Calculated properties

rVV10 gives a 2D sheet of FeWO4Cl in P4/nmm (1-layer-thick film) (remark: not the ground state) a hole conductivity effective mass (directional harmonic mean) of 3.183 mₑ and a maximum spin magnetic moment on a single atom of 3.787 μB. PBEsol gives Na2MnBr2Cl2 in Pmm2 (remark: doubtful) a hole conductivity effective mass (directional harmonic mean) of 1.965 mₑ. LDA predicts that NbIrPb in F-43m (remark: doubtful) has a hole conductivity effective mass (directional harmonic mean) of 0.360 mₑ. PBEsol predicts that Cs2Na2LiBr5 in C2/m (remark: doubtful) has a hole conductivity effective mass (directional harmonic mean) of 2.979 mₑ.